First-principles data

Crystal	Functional	Remark	ΔHr(T = 298 K) [kJ mol⁻¹]
the gas-phase protolysis Rh(CH2CHCH2)(CO)2 + HI → RhI(CO)2 + CH3CHCH2	r2SCAN-D4//ωB97X-D3(BJ)	the same calculation in ωB97M-V missed its lab check on transition metals' reaction enthalpies	2.2